Q: What does HSE give for NbRuSi2 (P4/nmm)?
A: The B0 is 170 GPa.

Q: What does PBEsol+DMFT give for AuMnS2 (#166)?
A: The max. long-lived d moment (PM state) is 2.019 Bohr magnetons and the largest equal-time local magnetic moment of any d shell is 2.483 Bohr magnetons.

Q: What does r²SCAN give for Li2LaBiTe4 (#10) (remark: without LO-TO splitting)?
A: The highest phonon wavenumber at q = 0 (without LO–TO splitting) is 196 1/cm.

Q: What does HSE give for monoclinic Ga2Se3 (+3% biaxial strain in the (010) plane)?
A: The calculated smallest direct gap is 1.964 eV.
As measured, unstrained Ga2Se3 (β, Cc) has a band gap of 1.98 eV (300 K, electrical).

Q: What does r2SCAN+rVV10 give for TlGaSSe (#12)?
A: The d_min(Se–first shell) is 2.657 angstrom and the maximum first-shell Se–neighbour separation r_max is 2.862 angstrom.

Task: estimate the r²SCAN result for AgIn2NiBiSb (C2) (at 4 GPa).
Answer: cell parameter a 5.544 angstrom, unit cell dimension b 9.716 angstrom, c-axis length 5.368 angstrom, density 9.616 g/cm³, nearest-neighbor distance averaged over all atoms 2.823 angstrom and d_min(In–first shell) 2.865 angstrom

Task: estimate the HSE result for La2CuSi (#38).
Answer: atomic volume 26.0 A^3/atom

Q: What does HSE give for Co3InN (Pm-3m)?
A: The atomic volume is 11.1 A^3/atom.